DFT results

We ran HSE06 on r²SCAN+rVV10 geometries on wurtzite ZnO with Mg on 50% of the cation sites, with the dopants confined to every second basal plane (stress-free, Zn24Mg24O48 cell, lowest unconstrained path found for polarization reversal in 48 formula units) (remark: not checked against measurements; its saddle is one of uniform reversal) and found that its energy barrier to polarisation reversal, ΔE_b is 48.1 meV per formula unit.

We ran PBE0-D3(BJ) on the gas-phase reaction Mg(OMe)2 + NH3 → Mg(NH2)(OMe) + MeOH and found that its absolute wavenumber of the transition state's imaginary normal mode is 83 1/cm, its breaking N-H bond length in the transition state is 1.574 Å, its breaking Mg-O bond length in the transition state is 1.990 Å, its d_TS(O-H), forming bond is 1.056 Å and its d_TS(Mg-N), forming bond is 2.002 Å.

When polar orthorhombic (Pca21) ZrO₂ with Sn on 25% of the cation sites (stress-free, Zr₂₄Sn₈O₆₄ SQS supercell, one configuration) is calculated with GGA-PBEsol (remark: not checked against measurements; uncertain, as one strain is very soft), the bulk modulus K (VRH) is 116 GPa and the isotropic aggregate shear modulus, (G_V + G_R)/2 is 82 GPa.

When the reaction BuCN → C5H8N* + H* (by C-H scission; BuCN = pentanenitrile) on bare copper(111) (surface cell area 0.88 nm², p = 10 Pa) is calculated with transition-state theory on r²SCAN+rVV10 (remark: this method missed its lab check on sticking probabilities; assumes that the H is carried off), the log10(net TOF / s⁻¹) at 150 °C, without competing reactions is -1.4, the log10(net TOF / s⁻¹) at 250 °C, without competing reactions is -1.1, the log10(net TOF / s⁻¹) at 350 °C, without competing reactions is -0.8 and the log10(net TOF / s⁻¹) at 450 °C, without competing reactions is -0.6.

When a Ga atom (neighbours O at 1.81, 1.86, 1.91 and 1.92 Å; nearest metal Ga at 2.78 Å; 2.18 Å from the defect) at an O vacancy (charge +2; the missing O was bonded to 3 Ga; nearest metals Ga at 2.2 Å, Ga at 2.2 Å, Ga at 2.8 Å, Ga at 3.3 Å and Zn at 3.4 Å) in amorphous Ga-Zn oxide (Ga:Zn = 2:1) is calculated with LAK ΔSCF on r²SCAN geometries (remark: not checked against measurements; a learned potential made the glass; includes a lasting rearrangement of the glass; without the cell's charged background, about 0.2 eV higher per unit of positive charge), the core-electron binding energy shift ΔCEBE of Ga 2p from the Ga mean in the defect-free film is 0.67 eV.

When an In atom (bonded to 6 O; 2.56 Å from the defect) at interstitial H (charge -1; as a hydroxyl; nearest metals In at 2.6 Å, Zn at 2.7 Å, In at 2.8 Å, Zn at 2.8 Å and Zn at 2.9 Å) in non-crystalline In-Zn oxide of metal composition In:Zn = 1:2 is calculated with r²SCAN (remark: such values missed their lab check, which had only other elements; a learned potential made the glass; metals trap two of the electrons, and in HSE06 such forms are almost never as stable as charge +1; includes a lasting rearrangement of the glass), the ¹¹⁵In nuclear quadrupole coupling constant (C_Q) is -141 MHz and the EFG asymmetry parameter η is 0.10.

When the gas-phase dissociation RhF(OH) → RhF + OH is calculated with r²SCAN-D4//ωB97X-D3(BJ) (remark: not checked against measurements; an electronic state is unsure), the BDE at 0 K is 3.57 eV.

When the reaction AlCl* + F* + HCl(g) → AlCl2* + HF(g) at a top Al atom (originally bonded to 5 F) on α-AlF₃(112̄0) slab (surface area of 1.39 nm² per cell) is calculated with ωB97M-V//r²SCAN+rVV10 (remark: not checked against measurements; a state may be metastable), the reaction energy for uptake of the ligand is 0.76 eV.

When C₂H₄ adsorbed at the bare (100) facet of TiN (adsorbed without dissociation, 0.86/nm²) is calculated with r²SCAN+rVV10 (remark: this method missed its lab check), the adsorption energy E_ads (negative = exothermic) is -0.54 eV.

When SrCu₂Ga [R3̄m] is calculated with r²SCAN + spin-orbit coupling + Boltzmann transport (remark: the same calculation in r2SCAN missed its lab check), the a-axis phonon-limited resistivity at 373 K is 12.5 μΩ·cm, the c-axis phonon-limited resistivity at 373 K is 120 μΩ·cm and the direction-averaged phonon-limited resistivity at 373 K is 17.8 μΩ·cm.

When the reaction AlH2* + F* → Al vacancy + AlH2F(g) at a top Al atom (originally bonded to 3 F and 3 O) on fluorine-passivated α-Al₂O₃(0001) with 10.2 fluorine atoms per nm² (rebuilt surface structure, A_cell = 1.37 nm²) is calculated with HSE06-D3(BJ)//r²SCAN+rVV10 (remark: not checked against measurements; a state may be metastable; the starting site has a lower form; the surface has many rebuilt forms, and lower ones may exist), the E_des(etch product) is 3.47 eV.

When P_Be in alpha-beryllium oxide (charge state +3, free-carrier scattering neglected, defect concentration 1 × 10²⁰ cm⁻³) is calculated with HSE06 (partly with r²SCAN force constants) + T-matrix and Boltzmann transport (remark: the same calculation in r2SCAN missed its lab check on dopants that give free carriers; the defect's scattering is probably a little low; from a small supercell, whose images affect the defect strongly; the force constants are rough), the ⟨τ_ph-def⁻¹⟩ at 3 THz is 1.1 ns⁻¹, the ⟨τ_ph-def⁻¹⟩ at 4 THz is 4.5 ns⁻¹, the ⟨τ_ph-def⁻¹⟩ at 6 THz is 53 ns⁻¹, the ⟨τ_ph-def⁻¹⟩ at 8 THz is 260 ns⁻¹, the ⟨τ_ph-def⁻¹⟩ at 12 THz is 190 ns⁻¹ and the ⟨τ_ph-def⁻¹⟩ at 16 THz is 190 ns⁻¹.

We ran LAK on r²SCAN geometries on an In atom (bonded to 5 O at 2.06 to 2.27 Å) in amorphous In₂O₃ (melt-quench model no. 3, without defects) (remark: such values missed their lab check, which had only other elements; a learned potential made the glass) and found that its ¹¹⁵In nuclear quadrupole coupling constant (C_Q) is -166 MHz.

When a Ga atom (bonded to 3 N at 1.87 Å; 2.4 Å from the defect's centre; 5.9 Å into the Al0.25Ga0.75N from the interface at the Ga face (0001) of Al0.25Ga0.75N) at an N vacancy (charge +3; 6.1 Å into the Al0.25Ga0.75N from the interface at the N face (000-1) of Al0.25Ga0.75N) in a stack of Al₂O₃/Al₀.₂₅Ga₀.₇₅N(0001) is calculated with r²SCAN ΔSCF on HSE06 geometries (remark: atoms' shifts narrowly missed their lab check; one small model of the interface; the glass has partly ordered), the Ga 2p binding energy shift with respect to the same atom without the defect is 1.89 eV.

We ran ωB97M-V//ωB97X-D3(BJ) on gaseous TaCl5(CO) (name: carbonylpentachlorotantalum) and found that its ΔE for cation relaxation from the neutral equilibrium structure is -0.89 eV and its anion relaxation energy (E_relaxed − E_neutral geometry) is -0.57 eV.

When substitutional Ta on the Al site at a superlattice intrinsic stacking fault on the (111) plane in scandium trialuminide [Pm3̄m] (R = 1/3[1̄1̄2]) is calculated with r²SCAN (remark: not checked against measurements), the E_seg at the site nearest the fault plane, negative for binding is -0.178 eV, the ΔE_seg (most favorable site near the fault, negative = segregation favored) is -0.195 eV and the change in fault energy per 1% of sites, estimated for a dilute random solid solution is -16.0 mJ/m².